Simulation summary

| Formula | Space group | System | Functional | Remark | Result |
|---|---|---|---|---|---|
| Co3NiPt | R3m, No. 160 | uniaxially strained by -0.75% along [010] | HSEsol | - | DOS within ~0.2 eV of E_F 0.368 states/eV per atom; spin polarisation in the vicinity of the Fermi level -33.24 %; maximum local spin moment 2.253 Bohr magnetons; energy difference ΔE with respect to the unstrained lattice -30.02 meV/atom; uniaxial stress σ (positive in tension) -1.561 GPa |
| UPt4B | P6/mmm | - | HSE06 | - | V/N 16.1 Å³ per atom |
| PtS8SnTi2 | P3m1, No. 156 | - | SCAN | - | harmonic mean of the directional hole effective masses 1.774 m_e |
| F6NiRh | P312, No. 149 | - | PET-OMat-S (machine-learned potential) | without LO-TO splitting | top zone-centre optical mode 576 1/cm |
| Cr6Ge6Nb | P6/mmm, No. 191 | - | SOGGA | - | V/N 13.2 Å³ per atom |
| Co2Cr2Fe3 | Cm, No. 8 | - | r2SCAN | doubtful: it relaxed to a cell whose proportions differ from the given one's by over 8% | net spin moment 1.52 Bohr magnetons per atom |
| MgCo2Ge | P4/mmm | - | PBEsol | without LO-TO splitting | top zone-centre optical mode 389 1/cm |
| Co6Fe5Pb | Immm, No. 71 | fixed Fe5Co6Ga cell | HSE06 | - | DOS within ~0.4 eV of E_F 0.119 states/eV per atom; spin polarisation in the vicinity of the Fermi level 67.79 %; maximum local spin moment 3.288 Bohr magnetons |
| Mn2FePb3 | Cmmm | - | PBEsol | - | Poisson's ratio (Voigt–Reuss–Hill average) 0.255; longitudinal sound speed in the polycrystalline material 3.762 km s⁻¹; transverse sound velocity v_t of the polycrystalline aggregate 2.159 km s⁻¹; Θ_D (elastic) 266.6 K |
| CsI3Pb | Cmcm, No. 63 | - | MS2 | - | median photon energy hν for optical transitions 4.839 eV |
| P2Se3 | P-3m1, No. 164 | fixed As2Se3 cell | r2SCAN+D3(BJ) | - | computed E_g 0.17 eV |
| Au2Bi2O4Se2Zr | I4/mmm, No. 139 | - | r2SCAN+rVV10 | - | harmonic mean of the directional hole effective masses 0.502 m_e |